Simulation summary

HSE06 on r2SCAN geometries gives an O atom (bonded to 3 In; to 4 In without the defect; 3.84 Å from the defect) at interstitial H (charge -1; as H on metal; nearest metals In at 1.7 Å, Ga at 2.9 Å, In at 2.9 Å, Ga at 3.4 Å and Ga at 3.5 Å) in low-density amorphous InGaZnO4 (5.53 g/cm³) (remark: such values missed their lab check; a learned potential made the glass; usually not the lowest form at this charge; includes a lasting rearrangement of the glass) a C_Q (e²qQ/h) of ¹⁷O of 4.54 MHz.